Relaxed structures from a DFT study of the reaction Si2H6* → 2 SiH3* on Si-terminated NbSi2(10-12) precovered with 7.8 CH3O per nm²

They can include metastable forms and reference structures, such as a clean host or a free molecule. Learned potentials proposed many of the starting structures, and made any amorphous part.

A slab (C12H36Nb27O12Si60), relaxed in rev-vdW-DF2 with the first 45 atoms held:
147
Lattice="14.3393 0 0 -4.658 10.7008 0 0 0 27.5" pbc="T T F"
Si 10.837 1.617 6
Si 6.56 2.243 6.037
Si -0.275 5.184 6
Si 9.787 5.81 6.037
Si 2.952 8.751 6
Si -1.325 9.377 6.037
Si 13.782 0.504 6.487
Si 2.67 4.071 6.487
Si 5.897 7.638 6.487
Nb 8.364 0.541 6.881
Si 4.105 1.081 6.863
Nb 11.592 4.108 6.881
Si 7.332 4.648 6.863
Nb 0.479 7.674 6.881
Si 10.559 8.215 6.863
Nb 0.284 2.986 7.313
Nb 3.511 6.553 7.313
Nb 6.738 10.12 7.313
Nb 1.702 0.082 7.744
Nb 4.929 3.648 7.744
Nb 8.156 7.215 7.744
Si 9.119 3.031 7.763
Si -1.993 6.598 7.763
Si 1.234 10.165 7.763
Si 12.238 1.901 8.138
Si 1.126 5.468 8.138
Si 4.353 9.035 8.138
Si 6.803 2.023 8.588
Si 2.526 2.649 8.626
Si 10.03 5.59 8.588
Si 5.753 6.216 8.626
Si -1.082 9.157 8.588
Si 8.981 9.783 8.626
Si 9.748 0.911 9.076
Si -1.364 4.478 9.076
Si 1.863 8.045 9.076
Nb 4.331 0.947 9.47
Si 0.071 1.487 9.451
Nb 7.558 4.514 9.47
Si 3.298 5.054 9.451
Nb 10.785 8.081 9.47
Si 6.525 8.621 9.451
Nb 10.589 3.393 9.901
Nb -0.523 6.96 9.901
Nb 2.704 10.526 9.901
Nb 12.019 0.501 10.309
Si 5.098 3.434 10.323
Nb 0.907 4.068 10.309
Si 8.324 7.001 10.323
Nb 4.134 7.635 10.309
Si -2.788 10.568 10.323
Si 8.224 2.286 10.696
Si 11.451 5.853 10.696
Si 0.339 9.42 10.696
Si 2.727 2.448 11.239
Si 12.815 3.058 11.246
Si 5.954 6.015 11.239
Si 1.703 6.625 11.246
Si 9.181 9.582 11.239
Si 4.93 10.193 11.247
Si 5.727 1.354 11.723
Si 8.954 4.921 11.723
Si -2.158 8.488 11.723
Nb 0.302 1.407 11.99
Nb 3.529 4.973 11.99
Nb 6.756 8.54 11.99
Si 10.418 1.874 12.094
Si -0.694 5.442 12.094
Si 2.533 9.009 12.094
Nb 3.366 0.223 12.413
Nb 6.593 3.79 12.413
Nb 9.82 7.357 12.413
Si 12.081 0.338 12.948
Nb 7.963 0.827 12.873
Si 0.969 3.906 12.948
Nb 11.19 4.394 12.873
Si 4.196 7.473 12.948
Nb 0.078 7.96 12.873
Si 4.231 2.813 13.14
Si 7.459 6.381 13.14
Si -3.653 9.947 13.14
Si 8.87 3.143 13.442
Si -2.242 6.71 13.441
Si 0.985 10.277 13.441
Si 13.42 1.948 14.123
Si 2.308 5.514 14.123
Si 5.535 9.082 14.124
O 3.662 1.63 14.288
O 6.89 5.196 14.287
O 10.117 8.764 14.288
O 12.473 3.363 14.531
O 1.361 6.93 14.53
O 4.587 10.497 14.531
O 6.55 0.354 14.686
O 9.777 3.921 14.686
O -1.335 7.487 14.686
H 10.439 1.389 15.169
H 1.87 2.227 15.179
H -0.672 4.955 15.169
H 5.097 5.795 15.177
H 2.555 8.523 15.169
H 8.325 9.36 15.179
C 2.854 1.821 15.453
C 6.081 5.388 15.452
C 9.309 8.955 15.453
C 9.696 0.684 15.575
C -1.416 4.252 15.575
C 1.812 7.819 15.575
O -0.462 1.455 15.671
O 2.766 5.023 15.671
O 5.992 8.589 15.671
H 5.959 2.005 15.805
H 9.187 5.574 15.803
H -1.924 9.14 15.803
H 2.707 0.837 15.927
C 6.114 0.919 15.919
H 8.827 1.243 15.946
H 5.932 4.404 15.925
C 9.341 4.488 15.918
H 12.054 4.812 15.944
H 9.162 7.971 15.927
C -1.77 8.054 15.918
H 0.942 8.379 15.944
H 3.367 2.506 16.145
H 6.594 6.072 16.145
H 9.822 9.64 16.145
H 5.17 0.451 16.238
H 8.396 4.021 16.237
H -2.715 7.587 16.238
H 10.153 0.117 16.397
H -0.96 3.686 16.398
H 2.268 7.253 16.398
H 12.561 0.223 16.718
H 6.882 0.734 16.686
H 1.449 3.791 16.718
H 10.109 4.302 16.686
H 4.675 7.357 16.717
H -1.002 7.868 16.686
C 12.984 1.242 16.756
H 12.143 1.956 16.757
C 1.872 4.809 16.756
H 1.03 5.523 16.756
C 5.098 8.375 16.756
H 4.257 9.089 16.757
H 13.546 1.358 17.698
H 2.433 4.925 17.698
H 5.66 8.49 17.697
